Simulation summary

r²SCAN run on Cu₂KSe₂ (I4/mmm, no. 139) finished: highest phonon energy = 25 meV
r²SCAN run on B₃CNb₃ (Cmcm, no. 63) finished: highest phonon energy = 97 meV
r²SCAN run on B₂Pd₅ (C2/c, no. 15) finished: highest phonon energy = 68 meV
PBEsol on HSE06 bands with spin–orbit coupling run on low quartz (O₂Si), valence-band holes (remark: At their thermal speed the carriers would travel less than 0.5 nm between collisions, so transport in bands, which the calculation assumes, doesn't hold) finished: highest phonon energy = 155 meV
r²SCAN run on CN₇Ti₈ (Fm-3m, no. 225) finished: highest phonon energy = 84 meV
r²SCAN run on B₂MgNi₃ (P6₄22, no. 181) finished: highest phonon energy = 90 meV
r²SCAN run on MgScZn₂ (Fm-3m, no. 225) finished: highest phonon energy = 34 meV
PBEsol with spin–orbit coupling run on InIr₄MgSc₂ (P4/mmm, no. 123) finished: highest phonon energy = 43 meV